First-principles data

We ran PBEsol on Zr3SiO(131) surface in Cmcm and found that its γ_surf is 1.9 J/m^2.

When Li2NiGa(331) surface in F-43m (spin polarisation off) is calculated with r2SCAN, the γ_surf is 1.0 J/m^2.

We ran r2SCAN on Ti2NbC2(10-1) surface in C2/c and found that its γ_surf is 2.0 J/m^2.

When Cu2SnTeS2(100) surface in Cmc21 is calculated with r2SCAN, the γ_surf is 0.3 J/m^2.

We ran r2SCAN on the (100) surface of Mn5Al in Cmmm and found that its γ_surf is 1.7 J/m^2.

We ran r2SCAN on the (310) surface of LiNd2Si2 in P4/mbm and found that its γ_surf is 1.1 J/m^2.

We ran r2SCAN on Sr(SCN)2(001) surface in C2/c and found that its γ_surf is 0.2 J/m^2.

We ran r2SCAN on the (001) surface of La4Mg3O9 in Cc (remark: may be polar) and found that its γ_surf is 1.0 J/m^2.

We ran r2SCAN on Ti3B2(221) surface in P4/mbm and found that its γ_surf is 2.8 J/m^2.

We ran r2SCAN on the (010) surface of CsErZnSe3 in Cmcm and found that its γ_surf is 0.2 J/m^2.

We ran r2SCAN on V2InN(10-10) surface in P63/mmc and found that its γ_surf is 1.5 J/m^2.

When RbSH(100) surface in P21/m is calculated with r2SCAN+rVV10, the γ_surf is 0.2 J/m^2.